Calculated properties

r2SCAN predicts that TaSbO$_{5}$ in #14 has an average volume per atom of 11.8 Å³ per atom.
r²SCAN+rVV10 gives ordered In$_{0.875}$Al$_{0.125}$As in #198 an E$_{form}$ of -0.39 eV atom⁻¹.
r²SCANh gives Cu$_{4}$Mg$_{8}$Al$_{3}$SiSe$_{16}$ in #1 a calculated E$_{g}$ of 1.49 eV.
r2SCAN predicts that a (0001)-oriented Ti$_{5}$Pt$_{2}$B$_{8}$ surface in #164 (slab: large) has a meta-GGA (r2SCAN) adsorption energy for *H of -0.14 eV, a r²SCAN adsorption energy of OH of 0.72 eV and a r2SCAN adsorption energy of H relative to that of OH of -0.87 eV.
HSE06 gives Be$_{4}$ZrN$_{4}$ in #15 a calculated smallest direct gap of 3.39 eV.
r2SCAN gives strontium hexafluorogermanate (SrGeF$_{6}$) in #84 a single-particle level of the hole polaron measured from the VBM of 4.97 eV and a self-trapping energy of the hole polaron of 2.01 eV.
r2SCAN predicts that Rh2NbGa in I4/mmm has a net spin moment of 0.00 μ_B/atom.
derived from HSE06, and from the study of self-trapping (r²SCAN+rVV10, with the carrier's self-interaction removed), with any spin-orbit correction gives Si$_{3}$S$_{5}$ in #2 a calculated separation of the self-trapped hole level from the CBM (any SOC correction included in the gap) of 1.70 eV.
HSE06, on the structure from r²SCAN+U predicts that CaNdNiTaO6 in P-1 has an ε$_{∞}$ of 4.28.
r2SCAN gives a (111)-oriented Ta$_{5}$Ge$_{3}$ surface in #140 a surface energy γ of 2.16 J m⁻².
r2SCAN gives LaRhPdSi$_{2}$ in #119 an E$_{form}$ of -0.99 eV atom⁻¹.
PBEsol predicts that La$_{5}$ThAlGe$_{5}$ in #11 has a bulk modulus B$_{0}$ of 68 GPa.
r2SCAN predicts that a (110)-oriented cubic Pt$_{3}$Al surface has a vacuum work function of 4.81 eV.
PBEsol predicts that V$_{5}$B$_{12}$ in #191 has a net spin moment of 0.00 μ_B/atom.
r2SCAN predicts that Fe2SiB2 in P4/mbm has a shear elastic modulus of 123 GPa and a Young modulus of 318 GPa.
r2SCAN gives LiNbO3-type zinc metagermanate a bulk modulus B$_{0}$ of 226 GPa.
HSE06 predicts that cubic SrVO$_{3}$ in #221 has a calculated E$_{g}$ of 1.26 eV.
r²SCAN+rVV10 gives Ti$_{5}$S$_{2}$ in #139 a bulk modulus B$_{0}$ of 107 GPa.
r2SCAN gives a (012)-oriented Hf$_{4}$Zr$_{3}$SbO$_{16}$ surface in #1 a surface energy γ of 1.34 J m⁻².
r2SCAN predicts that BaTmCuS$_{3}$ in #11 has a shear elastic modulus of 34 GPa and a Young modulus of 86 GPa.
r2SCAN gives RuRh in #164 a calculated density of 12.43 g/cc, a formation energy with respect to competing phases of -2 meV per atom, an atomisation energy per atom of 5.88 eV atom⁻¹ and a N(E$_{F}$) of 1.02 per eV per atom.
r²SCAN+U gives MnAs$_{2}$O$_{4}$ in #135 a calculated density of 4.20 g/cc and a formation energy with respect to competing phases of 18 meV per atom.
r²SCAN+rVV10 gives Sr$_{6}$Ru$_{3}$O$_{14}$ in #143 a shear elastic modulus of 20 GPa and a Young modulus of 55 GPa.
r²SCAN, against HSE06's band edges gives Co_{Zn} in zinc metaborate in R-3, #148 a donor level below the CBM of 5.17 eV, an acceptor ionisation energy (E$_{A}$ − E$_{V}$) of 5.78 eV and a depth of the deepest cobalt defect level of 1.83 eV.
r2SCAN predicts that a (10$\bar{1}$1)-oriented NdBN$_{2}$ surface in #167 has a surface energy γ of 1.46 J m⁻².
HSE06 predicts that Lu$_{17}$Al$_{15}$O$_{48}$ in #2 has a calculated E$_{g}$ of 7.37 eV.
r²SCAN+U predicts that a (111)-oriented YW$_{2}$MoO$_{8}$ surface in #13 has an anion-site hydrogen adsorption energy ΔE$_{ads}$ of 0.18 eV.
r²SCAN+rVV10 predicts that Al3SbBr6 in P21 has a calculated density of 3.49 g/cc, a formation energy with respect to competing phases of 60 meV per atom and an atomisation energy per atom of 3.28 eV atom⁻¹.
r2SCAN predicts that Hf4Ti2Os4Au3 in I4/mmm has a calculated density of 16.16 g/cc, a formation energy with respect to competing phases of 87 meV per atom, an atomisation energy per atom of 6.60 eV atom⁻¹ and a N(E$_{F}$) of 0.39 per eV per atom.
RPBE gives a (011)-oriented orthorhombic palladium monosilicide surface (slab: large) a DFT (RPBE) adsorption energy for H* of -0.49 eV, a CO adsorption energy (RPBE) of -0.41 eV and an energy of adsorption of H minus that of CO using the Hammer–Hansen–Nørskov revised PBE (RPBE) functional of -0.08 eV.
evGW0 predicts that yttrium oxyselenide (Y$_{2}$O$_{2}$Se) in #164 has a calculated E$_{g}$ of 4.06 eV.
LDA against the same mixture relaxed again predicts that Nd$_{3}$Ru$_{4}$Ge$_{13}$ in #223 (compare: mixture) has a LDA energy relative to the mixture of competing phases of 37 meV per atom.